Simulation summary

We ran r2SCAN on a (0 1 0)-oriented surface of monoclinic Sb2 Se5 Sn2 (Cm, #8) (slab thickness = 11.8 Å) and found that its VBM depth below vacuum is 4.88 eV.
When a (1 1 0)-oriented surface of cubic CdSe (F-43m, #216) (slab thickness = 6.5 Å) is calculated with r2SCAN, the VBM depth below vacuum is 5.88 eV. Experiment gives CdSe (wurtzite, P63mc) an ionisation energy of 6.62 eV ((110) face, photothreshold).
When a (11-20)-oriented surface of trigonal As2 In3 P1 (P3m1, #156) (slab thickness = 8.5 Å) is calculated with HSE06, the VBM depth below vacuum is 5.42 eV.
When a (11-20)-oriented surface of rhombohedral Cl1 Li4 P1 (R-3m, #166) (slab thickness = 10.5 Å) is calculated with PBE0@PBE, the VBM depth below vacuum is 4.89 eV.
When the (010) surface of Nb2AsP (Imm2) (3.4 Å film) is calculated with PBE, the VBM depth below vacuum is 4.88 eV.
We ran HSE06 on a (11-20)-oriented surface of rhombohedral As1 Be1 K4 P1 (R3m, #160) (slab thickness = 11.3 Å) and found that its VBM depth below vacuum is 2.93 eV.
When a (11-20)-oriented surface of rhombohedral Cd1 Pb1 Se1 Te1 (R3m, #160) (slab thickness = 6.4 Å) is calculated with r2SCAN, the VBM depth below vacuum is 5.17 eV.
When a (11-20)-oriented surface of rhombohedral Hg3 Se1 Te4 Zn2 (R3m, #160) (slab thickness = 4.4 Å) is calculated with r2SCAN+D4, the VBM depth below vacuum is 5.41 eV.